With r2SCAN+rVV10, we obtain for the reaction MoCl5 → MoCl4* + Cl* (opening one of the surface's Si-O bonds) on α-cristobalite SiO2(101) with 4.9 OCH3 per nm² (1.63 nm² cell) a QTAIM charge of the reacting Si atom at the transition state of 3.27 e, a QTAIM charge of the reacting O atom at the transition state of -1.43 e, a QTAIM charge of the reacting Mo atom at the transition state of 2.20 e and a QTAIM charge of the reacting Cl atom at the transition state of -0.69 e.
With r2SCAN+rVV10, we obtain for the reaction F* + Hf(OtBu)4 → OtBu* + HfF(OtBu)3 (Hf(OtBu)4 = tetrakis(tert-butoxo)hafnium) on amorphous Si3N4 with 4.3 F and 4.3 NH per nm² (1.16 nm² cell) (remark: crowded by its periodic images; one patch of a glass that a learned potential made; the slab has a lower form) a QTAIM charge of the reacting Si atom at the transition state of 3.19 e, a QTAIM charge of the reacting F atom at the transition state of -0.87 e, a QTAIM charge of the reacting Hf atom at the transition state of 2.67 e and a QTAIM charge of the reacting O atom at the transition state of -1.26 e.